DFT results

| formula | symmetry | method | formation energy per atom [eV per atom] |
|---|---|---|---|
| GaIn5NP4As | R3, rhombohedral | r²SCAN | -0.3 |
| Cs4Au2BiSb | Amm2 | PBEsol+D3(BJ) | -0.4 |
| WTa2Mo6 | P-31m | PET-OMat-S (machine-learned potential) | -0.1 |
| Al2SeSTe | Cc | r²SCAN | -1.0 |